Simulation summary

| crystal | symmetry | method | result | experiment |
|---|---|---|---|---|
| V₅NiGe₂ | I4/mcm | PBEsol | D_calc 7.36 g cm⁻³; density of states at the Fermi level 0.65 per eV per atom | - |
| KCu2S2 | I4/mmm | r2SCAN | D_calc 4.00 g cm⁻³; E_hull (compound itself excluded from the hull) -15 meV/atom; E_coh 3.61 eV atom⁻¹; density of states at the Fermi level 0.59 per eV per atom | - |
| TlCu3Te3 | Immm | r2SCAN+rVV10 | D_calc 7.31 g cm⁻³; E_hull (compound itself excluded from the hull) 8 meV/atom; E_coh 3.32 eV atom⁻¹; density of states at the Fermi level 0.33 per eV per atom | - |
| LiSrInN₂ | P2/m | r2SCAN | D_calc 5.37 g cm⁻³; E_hull (compound itself excluded from the hull) 55 meV/atom; E_coh 3.58 eV atom⁻¹ | - |
| LuSI | Pmmn | r2SCAN+D4 | D_calc 5.62 g cm⁻³; E_hull (compound itself excluded from the hull) -21 meV/atom | LuSI (hexagonal): density = 5.7 g/cm³ (X-ray density) |
| Th₂PoTe | Fm-3m | r2SCAN+rVV10 | D_calc 11.30 g cm⁻³; E_hull (compound itself excluded from the hull) 8 meV/atom; E_coh 5.51 eV atom⁻¹; density of states at the Fermi level 0.41 per eV per atom | - |
| sodium bismuth tetrafluoride | P4/mmm | r2SCAN | D_calc 6.01 g cm⁻³; E_coh 3.89 eV atom⁻¹ | - |
| BaSb₂Te₂S₂ | P-1 | r2SCAN | D_calc 4.78 g cm⁻³; E_coh 3.36 eV atom⁻¹ | - |
| antiperovskite CoNi₃N | - | r2SCAN | D_calc 8.09 g cm⁻³; E_hull (compound itself excluded from the hull) 95 meV/atom; E_coh 4.61 eV atom⁻¹; density of states at the Fermi level 0.97 per eV per atom | - |
| ThRhH₆ | R-3m | r2SCAN | D_calc 7.87 g cm⁻³; E_hull (compound itself excluded from the hull) 36 meV/atom; E_coh 3.56 eV atom⁻¹; density of states at the Fermi level 0.23 per eV per atom | - |
| ZrOsTe | F-43m | r2SCAN | D_calc 10.73 g cm⁻³; E_hull (compound itself excluded from the hull) 196 meV/atom; E_coh 5.91 eV atom⁻¹ | - |
| H₂AsIO₄ | P2/c | r2SCAN+D4 | D_calc 3.52 g cm⁻³; E_hull (compound itself excluded from the hull) 62 meV/atom | - |